{"formula": "BaCa3SbTe2Cl", "sg": "#71", "xc": "HISS+SOC", "remark": "doubtful: it includes the strain energy of another functional's geometry", "energy of mixing from Ba4SbTe2Cl and Ca4SbTe2Cl in the I4/mmm structure [meV/atom]": 30.36}